First-principles data

| Compound | Symmetry | Case | Theory | Remark | Result |
|---|---|---|---|---|---|
| C4SiGe3 | R3m, #160 | - | r²SCAN | - | E_f 0.81 eV per atom |
| Fr3CsPt2H4 | Amm2, #38 | -1.5% isotropic strain within the (100) plane | r²SCAN | without LO-TO splitting | maximum zone-center phonon frequency (no LO-TO splitting) 2005 cm⁻¹ |
| NbGa | Cmcm, #63 | - | mBEEF | - | near-Fermi-level density of states (DOS, window half-width ≈ 0.2 eV) 0.247 states/eV per atom; average electron speed at the Fermi level 4.488 10⁵ m/s |
| BeMgZn2S4 | P-42m | -1% biaxial strain in the (100) plane | PBEsol | - | εs 8.2 |
| MgAl2Si2 | P-3m1 | - | r²SCAN | - | near-Fermi-level density of states (DOS, window half-width ≈ 0.2 eV) 0.112 states/eV per atom |
| Pt7Ag | Fm-3m, #225 | - | HSE06 | - | theoretical bandgap 0.00 eV |
| Ti2MoNi | P4/mmm, #123 | - | HSE06 | - | B0 172 GPa |
| CaGa2Si2 | P-3m1 | - | r²SCAN+rVV10 | - | E_f -0.27 eV per atom |